## InScGaN3 [P3m1]
SevenNet-l3i5 (machine-learned potential) results
shear modulus (Hill average): 49.69 GPa
Young's modulus (Hill average): 136.8 GPa
elastic constant C11: 282.1 GPa
elastic constant C12: 159.3 GPa
elastic constant C13: 113.5 GPa
elastic constant C33: 326.3 GPa